Simulation summary

According to DFT-HSE06, a regular Si-Si bond near the interface of SiO2 on Si0.75Ge0.25(001) strained to Si (1.6 Å into the Si0.75Ge0.25 from interface 1, total charge 0, reaction: among the atoms of Si-Si + H2O, a step that breaks Si-Si and O-H and forms Si-O, Si-H and Si-O) (remark: one path at one site in one model; a more direct path may be much lower; not checked against measurements) has a ΔE$_{TS}$ vs. neutral site + H$_2$O(g) of 2.40 eV.

At the RPBE level, a regular In-O bond near the amorphous Al$_2$O$_3$/bixbyite In$_2$O$_3$(001) interface (0.6 Å into the bixbyite In2O3 from interface 2, total charge 0, reaction: In-O + H2O → In-OH + H-O) (remark: one path at one site in one model; not checked against measurements) shows a ΔE$_{TS}$ vs. neutral site + H$_2$O(g) of 2.25 eV and an energy of the final state with respect to the neutral site plus free H$_2$O of 1.97 eV.

At the DFT-r2SCAN level, a regular Ge-Ge bond near the interface of nitrided GeO2 on Ge(001) (1.1 Å into the Ge from interface 2, total charge 0, reaction: among the atoms of Ge-Ge + H2O, a step that breaks Ge-Ge and O-H and forms Ge-H and Ge-H) (remark: one path at one site in one model; a more direct path may be much lower; not checked against measurements) shows a ΔE$_{TS}$ vs. neutral site + H$_2$O(g) of 2.03 eV.

According to DFT-r2SCAN, regular network Zn-O bond near the interface of a-InGaZn$_4$O$_7$ with an a-Al$_2$O$_3$ overlayer (0.1 Å into the amorphous InGaZn4O7 from interface 2, total charge 0, reaction: Zn-O + H2O → Zn-OH + H-O) (remark: one path at one site in one model; the bonds that change differ from those named; an end point may not be fully relaxed; more than one step, with one saddle converged; not checked against measurements) has a ΔE$_{TS}$ vs. neutral site + H$_2$O(g) of 1.42 eV.

At the HISS level, regular network Hf-O bond near the interface of a-InGa$_3$Zn$_2$O$_8$ with an a-HfO$_2$ overlayer (3.0 Å into the amorphous HfO2 from interface 1, total charge 0, reaction: Hf-O + H2O → Hf-OH + H-O) (remark: one path at one site in one model; a route with other bond changes is lower; an end point may not be fully relaxed; may include a change elsewhere in the stack; not checked against measurements) shows a ΔE$_{TS}$ vs. neutral site + H$_2$O(g) of 1.09 eV.

According to RPBE, an O vacancy near the interface of SiO2 on the polar faces of 4H-SiC (3.1 Å into the amorphous SiO2 from interface 1, the Si face, (0001), of 4H-SiC against SiO2, total charge 0, reaction: Si-Si + H2O → Si-OH + H-Si) (remark: one path at one site in one model; a route with other bond changes is lower; more than one step, with one saddle converged; not checked against measurements) has a ΔE$_{TS}$ vs. neutral site + H$_2$O(g) of 3.64 eV.

At the r2SCAN+rVV10 level, a regular Zn-O bond near the interface of amorphous SiO2 on amorphous InGaZnO4 (model 2) (0.1 Å into the amorphous SiO2 from interface 1, total charge 0, reaction: Zn-O + H2O → Zn-OH + H-O) (remark: one path at one site in one model; not checked against measurements) shows a ΔE$_{TS}$ vs. neutral site + H$_2$O(g) of 0.22 eV and an energy of the final state with respect to the neutral site plus free H$_2$O of -0.44 eV.